Simulation summary

Sr2CaPBi [P4/mmm]
functional: HSE06
theoretical band gap: 0.31 eV

Ti3Co2RuSi3 [Amm2, orthorhombic]
functional: MS0
theoretical band gap: 0.00 eV

In3Ga3PSb5 [Pm, monoclinic], ε_[001] = +2.4%, uniaxial
functional: LDA
theoretical band gap: 0.00 eV

C5H13N3O3 [P-1, triclinic], +1% biaxial strain parallel to (001)
functional: r2SCAN+D3(BJ)
theoretical band gap: 4.18 eV

Y2C3N6 [C2/m, monoclinic], +2.4% biaxial strain parallel to (001)
functional: vdW-DF
theoretical band gap: 2.56 eV

MgScNO [Pbcm, orthorhombic]
functional: DD-r2SCANH
theoretical band gap: 3.33 eV

C6Cl2N4S2 [P21/c, monoclinic], at a pressure of 4 GPa
functional: HSE06+D3
theoretical band gap: 1.49 eV

VSn3S7Se [P3m1], -3% biaxial strain in the (0001) plane, other dimensions held
functional: PBEsol+DMFT
theoretical band gap: 0.00 eV

NiSiP2 [Ima2, orthorhombic]
functional: r2SCAN
theoretical band gap: 0.00 eV

ScBi2AlGaN5 [Cm, monoclinic]
functional: PBEsol
theoretical band gap: 0.00 eV

MgTi3Fe4 [R-3m, rhombohedral]
functional: HSE06
remark: doubtful
theoretical band gap: 0.00 eV

V2Rh2In [I4/mmm]
functional: LDA
theoretical band gap: 0.00 eV

MgCdC2N4 [R-3m, rhombohedral]
functional: GW (G0W0@r2SCAN)
theoretical band gap: 4.95 eV

LaCe2SnO [P4/mmm, tetragonal]
functional: r2SCAN
theoretical band gap: 0.00 eV

HfSnPtTe6 [P3m1, trigonal]
functional: HSE06+D3(BJ)
theoretical band gap: 0.00 eV

SrHg2InBi [C2/m, monoclinic], (010)-plane biaxial strain: +2%, cell clamped out of plane
functional: HSE06
theoretical band gap: 0.00 eV